| Formula | Space group | Functional | Result |
|---|---|---|---|
| Ag$_4$F$_{10}$Sn | I4/m | r2SCAN | saturation magnetisation μ_0M_s 0.12 T; spin polarization at the Fermi level -100 % |
| As$_3$C$_3$V$_4$W$_2$ | C2/c | r2SCAN | EFG V$_{zz}$ (W) 5.54 ×10²¹ V/m²; electric field gradient asymmetry η at the tungsten nucleus 0.16 |
| Au$_4$Ga$_3$La$_2$Si | P$\bar{4}$m2 | r2SCAN | reflectance at 450 nm 50 %; reflectance at 550 nm 56 %; reflectance at 633 nm 54 %; reflectance at 650 nm 54 % |
| AuCaSrZn | Amm2 | r2SCAN | Au–Zn nearest-neighbor distance 2.67 angstrom; Ca–Au nearest-neighbor distance 3.15 angstrom; Sr–Zn nearest-neighbor distance 3.27 angstrom |
| InK$_3$Np$_2$O$_9$ | P$\bar{3}$m1 | r²SCAN shifted to the HSE06 gap | ordinary index n$_o$ at 589 nm (E ⊥ c) 2.18; refractive index along the c axis at 589 nm 2.19 |
| CuCdGaS3 | Cm | r2SCAN | stiffness coefficient c$_{44}$ 35.3 GPa; stiffness coefficient c$_{55}$ 31.5 GPa; stiffness coefficient c$_{66}$ 18.4 GPa; stiffness coefficient c$_{15}$ -3.5 GPa; stiffness coefficient c$_{25}$ -8.9 GPa; stiffness coefficient c$_{35}$ 14.1 GPa |
| Cl$_8$Na$_2$Sr$_3$ | C2/m | r²SCAN+rVV10 | number of electrons in occupied 3p states per Cl atom 5.8; mean energy of the filled chlorine 3p states measured from the valence band edge -0.87 eV |
| YFe2B6 | Immm | r2SCAN | number of electrons in occupied 4d states per Y atom 2.0; band center ε_4d − E$_F$ of occupied Y states -4.28 eV; number of electrons in occupied 3d states per Fe atom 6.7; band center ε_3d − E$_F$ of occupied Fe states -3.08 eV; number of electrons in occupied 2p states per B atom 2.6; band center ε_2p − E$_F$ of occupied B states -5.48 eV |
| MgCuAl2 | Cmcm | r2SCAN | bulk modulus K 87 GPa |
| Ra2VBr6 | P21/c | r²SCAN+U+rVV10 shifted to the HSE06 gap | real part of the refractive index at 589 nm with the electric field 22° off the a axis 1.89; index of refraction for b-polarized light (589 nm) 1.90; refractive index (589 nm, 55° from c) 1.91 |
| Ir$_5$NiZn$_6$ | Cmmm | r2SCAN | ω$_p$ 6.11 eV; v$_F$,rms 6.19 ×10⁵ m/s; ρ·λ 9.07 ×10⁻¹⁶ Ω m²; plasma frequency along the direction where it is lowest 5.69 eV; largest principal plasma frequency 6.65 eV; ρλ product along the best axis 7.93 ×10⁻¹⁶ Ω m² |
| UCoGe | P63/mmc | r2SCAN | average atomic basin volume of uranium from Bader analysis 20.1 Å³; average atomic basin volume of cobalt from Bader analysis 14.9 Å³; average atomic basin volume of germanium from Bader analysis 19.0 Å³ |